Computed values

1. GeBi2Se4 (R-3m), -0.8% biaxial strain in the (0001) plane: GGA-PBEsol lattice constant a 3.828 Å, lattice constant c 40.51 Å, density 7.816 g/cm³, mean distance to the nearest neighbour 2.774 Å, shortest distance from Se to its first shell of neighbours 2.663 Å, longest distance from Se to its first shell of neighbours 3.008 Å
2. C6H9N3S2 (P21), +3% biaxial strain in the (001) plane: rVV10 lattice constant a 6.242 Å, lattice constant b 7.634 Å, lattice constant c 10.26 Å, density 1.273 g/cm³, mean distance to the nearest neighbour 1.186 Å, shortest distance from C to its first shell of neighbours 1.084 Å
3. Pd4Ni2Ge3 (Amm2): r²SCAN lattice constant a 3.165 Å, lattice constant b 11.86 Å, lattice constant c 6.752 Å, density 9.971 g/cm³, mean distance to the nearest neighbour 2.472 Å, shortest distance from Ni to its first shell of neighbours 2.597 Å
4. Ba2In5Al3 (P-4m2), at 1.5 GPa: r²SCAN lattice constant a 4.785 Å, lattice constant c 11.65 Å, density 5.787 g/cm³, mean distance to the nearest neighbour 2.952 Å, shortest distance from Al to its first shell of neighbours 2.704 Å, longest distance from Al to its first shell of neighbours 2.776 Å